1. K₂SnGeCl₆ in Pm: AM05 formation enthalpy -1.5 eV/atom
2. ZnSnAl₄O₈ in C2/m: DFT-PBEsol formation enthalpy -2.3 eV/atom
3. Ni2In-type Mg₂Sn: DFT (LDA) (remark: doubtful: it includes the strain energy of another functional's geometry) formation enthalpy -0.2 eV/atom [experiment: Mg2Sn (antifluorite, Fm-3m): formation enthalpy = -76.57 kJ/mol, or -0.2645 eV/atom (300 K)]
4. CaTiO3 in Imma: DFT (LDA) (remark: doubtful: it includes the strain energy of another functional's geometry) formation enthalpy -3.5 eV/atom [experiment: CaTiO3 (Pnma): formation enthalpy = -1660.6 kJ/mol, or -3.4422 eV/atom (298 K)]
5. AgFeNbO₄ in P4₁22: PBE+U formation enthalpy -2.0 eV/atom
6. BiRuO₃ in R3c: DFT-PBE formation enthalpy -0.9 eV/atom
7. Fe₆PtPd in P4/mmm: DFT-r2SCAN (remark: doubtful: it includes the strain energy of another functional's geometry) formation enthalpy 0.0 eV/atom
8. HfZr₃CN₃ in Amm2: DFT-r2SCAN formation enthalpy -1.8 eV/atom
9. La₂BiAl₃O₉ in P3̄m1: r2SCAN+rVV10 (remark: doubtful: it includes the strain energy of another functional's geometry) formation enthalpy -3.3 eV/atom
10. MoSeTe in Pm: DFT-PBEsol (remark: doubtful: it includes the strain energy of another functional's geometry) formation enthalpy -0.5 eV/atom
11. HfWTi₂Si₄ in Pm: DFT-r2SCAN formation enthalpy -0.6 eV/atom
12. gamma-TiH in P42/mmc: optB86b-vdW (remark: doubtful: it includes the strain energy of another functional's geometry) formation enthalpy -0.4 eV/atom
13. η-AuSn4 in Ccce: DFT-PBEsol formation enthalpy -0.1 eV/atom [experiment: AuSn4 (phase not stated): formation enthalpy = -9.25 kcal/mol (298.15 K)]
14. GaAlBi₂ in P3m1: PET-OMAD-S (machine-learned potential) formation enthalpy 0.1 eV/atom
15. GeSiC₂ in P6̄m2: rev-vdW-DF2 formation enthalpy 0.6 eV/atom
16. In₆P₅As in C222: DFT (LDA) (remark: doubtful: it includes the strain energy of another functional's geometry) formation enthalpy -0.2 eV/atom
17. ZrCrN₂ in P3̄m1: SevenNet-l3i5 (machine-learned potential) (remark: not the ground state) formation enthalpy -0.7 eV/atom
18. Ga₄N₃P in P6̄m2: rev-vdW-DF2 formation enthalpy 0.3 eV/atom
19. MgZrO₃ in R3c: DFT-PBEsol formation enthalpy -3.2 eV/atom
20. Pd₃Co₃Si₂Ge in Pm: DFT-PBEsol formation enthalpy -0.4 eV/atom
21. Ta₂Rh in I4/mcm: DFT-PBEsol formation enthalpy -0.3 eV/atom
22. Au₂Na₃Ag₃Se₄ in Cm: MACE-MPA-0 (machine-learned potential) formation enthalpy -0.4 eV/atom
23. Ti₂MoN₃ in P3̄m1: DFT-PBE (remark: doubtful: it includes the strain energy of another functional's geometry) formation enthalpy -1.2 eV/atom
24. BiSbBr₆, freestanding sheet: WC formation enthalpy -0.9 eV/atom